DFT results

A neutral Si-on-N antisite (next to 1 Ge and 3 Si) in GeSi2N4 (Imma) (28-atom cell, from the pure elements) was studied in DFT-LDA (remark: doubtful: it includes the strain energy of another functional's geometry), where its formation energy equals 8.29 eV.

Within DFT (PBE), a neutral Te-site vacancy in alpha-GeTe (R3m, rhombohedral) (32-atom cell, Te-rich) (remark: doubtful: it includes the strain energy of another functional's geometry) is found to have a formation energy of 2.24 eV.

A neutral Sr vacancy in Sr2ZrTiO6 (I4/m) (40-atom cell, from the pure elements) was studied in DFT (r2SCAN), where its formation energy equals 9.56 eV.

A neutral Ba vacancy in Ba2BiTaO6 (R-3) (40-atom cell, from the pure elements) was studied in DFT (PBE) (remark: doubtful), where its formation energy equals 6.28 eV.

A neutral Al-site vacancy in Al2 Cu1 Mg1 (Cmcm, orthorhombic) (32-atom cell, from the pure elements) was studied in DFT (PBEsol), where its formation energy equals 1.75 eV.

Within DFT (PBEsol), the neutral Te self-interstitial in ordered Sn$_{0.5}$Ge$_{0.5}$Te (Pm, monoclinic) (24-atom cell, from the pure elements) is found to have a formation energy of 2.41 eV.

A neutral Sc-site vacancy in Al2 Ga1 O6 Sc1 (R3, rhombohedral) (40-atom cell, from the pure elements) was studied in DFT (PBE), where its formation energy equals 12.41 eV.

A neutral Li-on-Cd antisite defect in Cd1 Li3 (Fm$\bar{3}$m, cubic) (32-atom cell, Li-rich) was studied in PET-MAD-S 1.6 (machine-learned potential), where its formation energy equals -0.04 eV.

Within PBE+D3, a neutral Se-site vacancy (site 1 of 6) in ordered In$_{0.5}$Al$_{0.5}$Se (Cm, monoclinic) (36-atom cell, from the pure elements) (remark: doubtful: it includes the strain energy of another functional's geometry) is found to have a formation energy of 3.23 eV.

A neutral O vacancy in Hf2CO (R-3m) (28-atom cell, from the pure elements) was studied in SevenNet-0 (machine-learned potential), where its formation energy equals 4.05 eV.

Within DFT-LDA, a neutral F interstitial defect in Al2 S4 Zn1 (Fd$\bar{3}$m, cubic) (28-atom cell, from the pure elements) (remark: doubtful: it includes the strain energy of another functional's geometry) is found to have a formation energy of -0.92 eV.

A neutral Cd-site vacancy (site 6 of 6) in Cd3 Se2 Te1 (P3m1, trigonal) (36-atom cell, from the pure elements) was studied in DFT (PBEsol), where its formation energy equals 3.09 eV.

Within PET-OMAD-S+D3(BJ) (machine-learned potential), a neutral Te-site vacancy in ordered CdTe$_{0.5}$Se$_{0.5}$ (P$\bar{4}$m2, tetragonal) (32-atom cell, from the pure elements) is found to have a formation energy of 2.29 eV.

A neutral Sb-on-Al antisite defect (next to 3 P and 1 Sb) in ordered AlP$_{0.5}$Sb$_{0.5}$ (R3m, rhombohedral) (28-atom cell, from the pure elements) was studied in DFT (r2SCAN) (remark: doubtful: it includes the strain energy of another functional's geometry), where its formation energy equals 1.87 eV.

A neutral Si-on-Ge antisite defect (site 3 of 3) in ordered Ge$_{0.75}$Si$_{0.25}$O$_2$ (P2, monoclinic) (24-atom cell, from the pure elements) was studied in DFT (PBE) (remark: doubtful: it includes the strain energy of another functional's geometry), where its formation energy equals -3.12 eV.

A neutral Bi-site vacancy (site 1 of 2) in Bi2 Sb2 Se1 Te5 (Cm, monoclinic) (30-atom cell, from the pure elements) was studied in PBE+D3(BJ), where its formation energy equals 2.47 eV.